Simulation summary

orthorhombic CsCuNiF5 in No. 74
functional: r²SCAN+U
F 2p PDOS per atom integrated over occupied states: 5.7
DOS-weighted average of E − E_VBM over occupied F 2p states: -3.01 eV

monoclinic Ag2PoSe3 in No. 15
functional: r²SCAN+rVV10
Ag 4d PDOS per atom integrated over occupied states: 9.8
centroid of the occupied Ag 4d PDOS (E_F = 0): -3.85 eV
Po 6p PDOS per atom integrated over occupied states: 3.2
Se 4p PDOS per atom integrated over occupied states: 4.6
centroid of the occupied Se 4p PDOS (E_F = 0): -3.25 eV

trigonal FeRhSbO6 in No. 163
functional: r²SCAN+U
Sb 5p PDOS per atom integrated over occupied states: 1.0
centroid of the occupied Sb 5p PDOS (E_F = 0): -5.71 eV
O 2p PDOS per atom integrated over occupied states: 5.0
centroid of the occupied O 2p PDOS (E_F = 0): -3.66 eV

rhombohedral PbHg2TeO6 in No. 148
functional: r2SCAN meta-GGA
Pb 6s PDOS per atom integrated over occupied states: 1.9
DOS-weighted average of E − E_VBM over occupied Pb 6s states: -5.39 eV
Pb 6p PDOS per atom integrated over occupied states: 0.9
DOS-weighted average of E − E_VBM over occupied Pb 6p states: -4.09 eV
Hg 5d PDOS per atom integrated over occupied states: 9.9
DOS-weighted average of E − E_VBM over occupied Hg 5d states: -5.58 eV

cubic Ni4PdIn in No. 216
functional: r2SCAN meta-GGA
Ni 3d PDOS per atom integrated over occupied states: 8.9
centroid of the occupied Ni 3d PDOS (E_F = 0): -1.82 eV
Pd 4d PDOS per atom integrated over occupied states: 9.4
centroid of the occupied Pd 4d PDOS (E_F = 0): -3.00 eV
In 5s PDOS per atom integrated over occupied states: 1.2
centroid of the occupied In 5s PDOS (E_F = 0): -7.08 eV

Sc(NH3)Br3 in P-1
functional: r²SCAN+rVV10
Br 4p PDOS per atom integrated over occupied states: 5.4
DOS-weighted average of E − E_VBM over occupied Br 4p states: -1.44 eV

orthorhombic LaBi3O4Cl4 in No. 38
functional: r2SCAN meta-GGA
La 5d PDOS per atom integrated over occupied states: 1.2
DOS-weighted average of E − E_VBM over occupied La 5d states: -2.35 eV
La 4f PDOS per atom integrated over occupied states: 0.2
DOS-weighted average of E − E_VBM over occupied La 4f states: -1.51 eV
Bi 6s PDOS per atom integrated over occupied states: 1.8
DOS-weighted average of E − E_VBM over occupied Bi 6s states: -8.01 eV

C24H16Cl2CuN2O4 in P-1
functional: r²SCAN+rVV10
C 2p PDOS per atom integrated over occupied states: 2.6
DOS-weighted average of E − E_VBM over occupied C 2p states: -5.18 eV
O 2p PDOS per atom integrated over occupied states: 4.7
DOS-weighted average of E − E_VBM over occupied O 2p states: -3.36 eV
Cl 3p PDOS per atom integrated over occupied states: 5.1
DOS-weighted average of E − E_VBM over occupied Cl 3p states: -3.56 eV